Computed values

Mg3Si5As6 in R3, #146 was studied in r²SCANh, of the electrons alone, at long wavelengths, where its birefringence equals 0.019 and its refractive index equals 2.978.

RaMnO3 in P63/mmc, #194 was studied in DFT-HSE06, where its magnetic moment equals 0.00 μB per atom.

Within DFT-r2SCAN, the (100) facet of TiRuSi in Pnma, #62 is found to have a surface energy of 2.45 J/m².

Within DD-r²SCANH, SiB4O8 in I-4, #82 is found to have an excess of the least direct gap over the band gap by DD-r2SCANH of 0.29 eV.